With DFT (r2SCAN), we obtain for V₂NiPd (space group P4/mmm, tetragonal) a largest spin moment within a sphere of 0.97 μB.